{"compound": "ordered AlP0.5As0.25Sb0.25", "space_group": "#25", "method": "PBEsol", "a [angstrom]": 4.022, "length of lattice vector b [angstrom]": 8.054, "unit-cell parameter c [angstrom]": 5.691}
{"compound": "(11-20) wurtzite InSb surface", "system": "4.6 Å slab", "method": "PBEsol", "surface formation energy [J/m2]": 0.36}